Crystal, Symmetry, Functional, net magnetization [μB/atom]
K3Na(SO4)2, P-3m1, r2SCAN+rVV10, 0.00
silver indium disulfide, "R-3m, No. 166", r2SCAN, 0.00
TiTaTe4, "P2/m, No. 10", r2SCAN+rVV10, 0.00
LuHfO3F, P21, r2SCAN, 0.00
KAcNb2O6, "P4/mmm, No. 123", r2SCAN, 0.00
ScNb3O6, "P6322, No. 182", r2SCAN, 0.00
rutile SnO2, P42/mnm, r2SCAN, 0.00
Y5Ga3, "C2/m, No. 12", r2SCAN, 0.04
Li2Hg3, "P4/mbm, No. 127", r2SCAN, 0.00
RbSbSe2, C2/c, r2SCAN+rVV10, 0.00
ReZn, "P-6m2, No. 187", PBEsol, 0.00
KY(CO3)F2, "R3m, No. 160", r2SCAN, 0.00